Calculated properties

Q: What does PBE0@PBE give for a free-standing 2D crystal of 4H-gallium monoselenide (4-layer)?
A: The electron affinity is 3.3 eV.
Experiment gives GaSe (phase not stated) an electron affinity of 3.35 eV.

Q: What does DFT (PBE) give for a (010)-oriented NbMoAs2 surface in P2_1/m (film thickness 6.9 Å)?
A: The E_surf is 1.6 J/m2.